Simulation summary

Task: estimate the HSE result for NaBaAgPbSe4 [I-4].
Answer: calculated direct gap Eg,dir 1.326 eV and hole conductivity effective mass (directional harmonic mean) 1.235 m0

Task: estimate the GGA-PBEsol result for TaRu3 [#194] (remark: without LO-TO splitting).
Answer: top zone-centre optical mode 230 cm-1

Task: estimate the LDA result for SrOsRuO6 [P312].
Answer: bulk modulus B0 109 GPa

Task: estimate the SCAN+rVV10 result for Rb2CaCl2Br2 [#139].
Answer: CBM effective mass 0.40 m0

Q: What does PET-OMat-S (machine-learned potential) give for ordered Mg0.5Cd0.5Se [#115] (+1.5% equibiaxial strain in (100))?
A: The total energy per atom referenced to zero strain is 2.863 meV atom⁻¹ and the mean in-plane stress σ∥ (positive = tensile) is 1.080 GPa.

Task: estimate the r2SCAN+D3(BJ) result for ZrNBr [Pmmn].
Answer: lowest ω_opt(Γ) (< 0 if imaginary) 57.66 cm-1, lattice thermal conductivity (κxx + κyy + κzz)/3 at 300 K 8.573 W/mK and κl,avg (300 K, no isotope scattering) 8.699 W/mK

Task: estimate the GAM result for Hg4ZnSe2Te3 [R3m] (-3% biaxial strain in the (11-20) plane).
Answer: total energy per atom referenced to zero strain 10.93 meV atom⁻¹ and mean in-plane stress σ∥ (positive = tensile) -1.654 GPa

Q: What does LDA give for CuAuSn [#139]?
A: The volume per atom is 17.4 Å3/atom.

Q: What does SevenNet-l3i5 (machine-learned potential) give for TiNbCu4Al2 [#25]?
A: The G_VRH is 48.21 GPa, the E_VRH is 129.6 GPa, the Poisson's ratio (Voigt–Reuss–Hill average) is 0.344, the polycrystalline longitudinal sound velocity is 5.559 km s⁻¹, the transverse elastic wave velocity in the polycrystal is 2.711 km s⁻¹ and the Debye characteristic temperature from elastic data is 374.4 K.

Task: estimate the r²SCAN result for MgPb2ZnTe4 [R3m].
Answer: ρ_calc 5.548 g/cm^3, average nearest-neighbor distance 2.850 Å, lattice parameter a 4.492 Å, c 52.13 Å and average of the 4 shortest interatomic distances from the Pb site 3.155 Å

Q: What does r²SCAN give for sinoite (Si2N2O) (+4.5% equibiaxial strain in (001))?
A: The lowest ω_opt(Γ) (< 0 if imaginary) is 209.9 cm-1, the lattice thermal conductivity (κxx + κyy + κzz)/3 at 300 K is 129.2 W/mK and the κl,avg (300 K, no isotope scattering) is 132.0 W/mK.

Q: What does LDA give for Sc9Ni2Pd [#71]?
A: The D(E) averaged from about 0.4 eV below to about 0.4 eV above EF is 1.138 states/eV per atom.